bare Co(0001) versus amorphous HfO2 with 6.7 OH per nm², initial uptake of MoO2Cl2 with no inhibitor, precursor at 10 Pa by transition-state theory on rev-vdW-DF2//r2SCAN+rVV10 (no better than guessing on published processes) (remark: this method missed its lab check on sticking probabilities; first steps on ideal surfaces, not a film's selectivity; one patch of a glass that a learned potential made; the limits are for a further step that takes 1 s or no time; this approach missed its lab check on selectivity; uptake on Co(0001) may be too high) => lower bound on log10(r_uptake on Co(0001) / r_uptake on HfO2) at 550 °C -1.1, upper limit of the common logarithm of the uptake rate on Co(0001) divided by that on HfO2, 550 °C 0.4